cadmium telluride [F-43m], Sn_Cd at the Te core of the 30° Shockley partial dislocation, Burgers vector 1/6⟨112⟩, line direction ⟨110⟩, glide plane (111), lowest-energy core found, one defect per 18.5 Å of line by HSE06 on r2SCAN geometries (remark: not checked against measurements; includes the potential of a charged line, which depends on the cell) => charge transition level ε(+2/+1) at the dislocation core, relative to the bulk VBM 1.06 eV, charge transition level ε(+1/0) at the dislocation core, relative to the bulk VBM 1.17 eV
aluminum nitride [P63mc], substitutional Cd on the Al site at a mixed-type threading dislocation with b = a + c, b = 1/3⟨11-23⟩, line direction [0001], slip plane (1-100), lowest-energy core found, one defect every 10.0 Å along the line by r²SCAN (remark: not checked against measurements) => charge transition level ε(0/-1) at the dislocation core, relative to the bulk VBM 1.43 eV, Fermi level above the bulk VBM at which the defect in the bulk changes between charge states 0 and -1 0.66 eV
gallium arsenide [F-43m], Ni on Ga's site at the As core of the perfect 60° dislocation, Burgers vector 1/2⟨110⟩, line along ⟨110⟩, glide plane (111), core structure: glide set, with a 5/7 ring and a single period, one defect per 16.0 Å of line by HSE06 on r2SCAN geometries (remark: not checked against measurements; includes the potential of a charged line, which depends on the cell) => charge transition level ε(+2/+1) at the dislocation core, relative to the bulk VBM 0.23 eV, charge transition level ε(+1/-1) at the dislocation core, relative to the bulk VBM 0.66 eV
silicon carbide [F-43m], S_C at the Si core of the 30° Shockley partial dislocation, Burgers vector 1/6⟨112⟩, line along ⟨110⟩, glide plane (111), core structure: glide set, with its core atoms paired along the line, one defect per 12.3 Å of line by r²SCAN (remark: not checked against measurements) => charge transition level ε(+2/+1) at the dislocation core, relative to the bulk VBM 1.65 eV
silicon [Fd-3m], gold replacing silicon at the Shockley partial of 90° character, Burgers vector 1/6⟨112⟩, line along ⟨110⟩, glide plane (111), core structure: glide set, with the single-period reconstruction, one defect per 15.4 Å of line by r²SCAN (remark: not checked against measurements) => charge transition level ε(+1/0) at the dislocation core, relative to the bulk VBM 0.12 eV, charge transition level ε(0/-1) at the dislocation core, relative to the bulk VBM 0.38 eV, Fermi level above the bulk VBM at which the defect in the bulk changes between charge states +1 and 0 0.14 eV, Fermi level above the bulk VBM at which the defect in the bulk changes between charge states 0 and -1 0.50 eV